Crystal; Space group; System; Method; Remark; Result
monoclinic Ag2Ga2Se3S; C2; point defect Bi_Se; r²SCAN, against HSE06's band edges; -; "defect's donor level, below the conduction-band bottom 1.20 eV; defect's acceptor level, above the valence-band top 1.31 eV; defect's deepest level, from the nearer band edge 0.45 eV; peak of the defect's emission 1.05 eV; defect's classical barrier to capture 1.02 eV"
orthorhombic MgSnAsP; I2_12_12_1; point defect Cu_i; a hydrogen-like model (on r²SCAN+rVV10's band mass); a hydrogen-like estimate; "defect's donor level, below the conduction-band bottom 0.02 eV; defect's deepest level, from the nearer band edge 0.02 eV"
stannite Cu2ZnGeS4; I-42m; Nb on Cu's site; r²SCAN, against HSE06's band edges; -; "defect's donor level, below the conduction-band bottom 0.16 eV; defect's acceptor level, above the valence-band top 1.47 eV; defect's deepest level, from the nearer band edge 0.77 eV"
triclinic Ti2ON2; P1; point defect Rh_Ti; r²SCAN, against HSE06's band edges; -; "defect's donor level, below the conduction-band bottom 1.20 eV; defect's acceptor level, above the valence-band top 1.17 eV; defect's deepest level, from the nearer band edge 0.93 eV"
tetragonal NaB3; P4/mbm; vanadium at the Na position; r²SCAN, against HSE06's band edges; -; "defect's donor level, below the conduction-band bottom 0.88 eV; defect's deepest level, from the nearer band edge 0.67 eV"
gallium nitride; -; point defect Pd_i; r²SCAN, against HSE06's band edges; -; "defect's donor level, below the conduction-band bottom 2.36 eV; defect's deepest level, from the nearer band edge 0.84 eV"
hexagonal Ba3Te2O9; P6_3/mmc; point defect K_Ba; r²SCAN, against HSE06's band edges; -; "defect's donor level, below the conduction-band bottom 3.79 eV; defect's acceptor level, above the valence-band top 0.88 eV; defect's deepest level, from the nearer band edge 0.88 eV; peak of the defect's emission 2.38 eV; defect's classical barrier to capture 1.16 eV"
rhombohedral arsenic telluride; -; point defect Zn_i; a hydrogen-like model (on r²SCAN+rVV10's band mass); a hydrogen-like estimate; "defect's donor level, below the conduction-band bottom 0.00 eV; defect's deepest level, from the nearer band edge 0.00 eV"
monoclinic La2O2(O2); C2/m; point defect S_i; r²SCAN, against HSE06's band edges; -; "defect's donor level, below the conduction-band bottom 3.59 eV; defect's acceptor level, above the valence-band top 3.24 eV; defect's deepest level, from the nearer band edge 2.04 eV"
Ca2Ga2O5; Ima2; Ni on Ga's site; r²SCAN, against HSE06's band edges; -; "defect's donor level, below the conduction-band bottom 3.09 eV; defect's acceptor level, above the valence-band top 1.96 eV; defect's deepest level, from the nearer band edge 1.96 eV"
scheelite hafnium germanate; -; point defect Cr_Ge; r²SCAN, against HSE06's band edges; -; "defect's donor level, below the conduction-band bottom 4.18 eV; defect's acceptor level, above the valence-band top 3.32 eV; defect's deepest level, from the nearer band edge 2.90 eV; peak of the defect's emission 2.12 eV; defect's classical barrier to capture 0.94 eV"
monoclinic bismuth telluride; C2/m; point defect Mg_i; a hydrogen-like model (on r²SCAN+rVV10's band mass); a hydrogen-like estimate; "defect's donor level, below the conduction-band bottom 0.00 eV; defect's deepest level, from the nearer band edge 0.00 eV"
Ag3SbSe2S2; C2; interstitial Mg; r²SCAN+rVV10, against HSE06's band edges; -; "defect's donor level, below the conduction-band bottom 0.26 eV; defect's deepest level, from the nearer band edge 0.30 eV"
cubic bismuth orthosilicate; I-43d; point defect Na_i; r²SCAN, against HSE06's band edges; -; "defect's donor level, below the conduction-band bottom 1.26 eV; defect's acceptor level, above the valence-band top 4.07 eV; defect's deepest level, from the nearer band edge 1.26 eV"
tetragonal AgMg2GaTe4; I-42m; point defect Bi_Te; r²SCAN+rVV10, against HSE06's band edges; -; "defect's donor level, below the conduction-band bottom 1.93 eV; defect's acceptor level, above the valence-band top 1.11 eV; defect's deepest level, from the nearer band edge 1.07 eV"
monoclinic fluoranil; P2_1/c; point defect P_O; r²SCAN+rVV10, against HSE06's band edges; -; "defect's donor level, below the conduction-band bottom 2.37 eV; defect's acceptor level, above the valence-band top 2.71 eV; defect's deepest level, from the nearer band edge 0.36 eV"
monoclinic Ca4GeN4; P2_1/c; point defect Ni_i; r²SCAN, against HSE06's band edges; -; "defect's donor level, below the conduction-band bottom 0.89 eV; defect's deepest level, from the nearer band edge 0.89 eV"
BiS2; C2/m; Ge on S's site; r²SCAN+rVV10, against HSE06's band edges; -; "defect's donor level, below the conduction-band bottom 0.75 eV; defect's acceptor level, above the valence-band top 1.08 eV; defect's deepest level, from the nearer band edge 0.84 eV"
15R-zinc sulfide; R3m; point defect C_S; r²SCAN, against HSE06's band edges; -; "defect's donor level, below the conduction-band bottom 2.95 eV; defect's acceptor level, above the valence-band top 1.03 eV; defect's deepest level, from the nearer band edge 1.41 eV"
ferroelectric strontium bismuth tantalate; -; point defect Co_Bi; r²SCAN, against HSE06's band edges; -; "defect's donor level, below the conduction-band bottom 2.47 eV; defect's acceptor level, above the valence-band top 1.74 eV; defect's deepest level, from the nearer band edge 1.74 eV"
tetragonal GaGe2Sb; I-42d; point defect Ga_i; a hydrogen-like model (on r²SCAN+rVV10's band mass); a hydrogen-like estimate; "defect's donor level, below the conduction-band bottom 0.00 eV; defect's deepest level, from the nearer band edge 0.00 eV"
Y2Si2O7; P21/m; interstitial H; r²SCAN, against HSE06's band edges; -; "defect's donor level, below the conduction-band bottom 2.93 eV; defect's deepest level, from the nearer band edge 2.93 eV; defect's acceptor level, above the valence-band top 4.14 eV; formation energy of interstitial H⁺ at the valence-band top, from H2 gas -2.13 eV"
rhombohedral BaSrO2; R-3m; point defect Cu_i; a hydrogen-like model (on r²SCAN's band mass); a hydrogen-like estimate; defect's donor level, below the conduction-band bottom 0.01 eV
α-arsenic triselenide; -; point defect Sn_As; r²SCAN+rVV10, against HSE06's band edges; -; "defect's donor level, below the conduction-band bottom 1.40 eV; defect's acceptor level, above the valence-band top 0.78 eV; defect's deepest level, from the nearer band edge 0.78 eV; peak of the defect's emission 0.83 eV; defect's classical barrier to capture 0.45 eV"